{"compound": "AsMo₂S₂ (0 1 0) surface", "space_group": "P2₁/m", "system": "9.5 Å slab", "method": "HISS", "remark": "doubtful: it includes the strain energy of another functional's geometry", "surface energy σ [J m⁻²]": 1.3}
{"compound": "AsCaCu (1 1 0) surface", "space_group": "I4₁md", "system": "4.3 Å slab", "method": "HSE06", "calculated E_g [eV]": 0.6}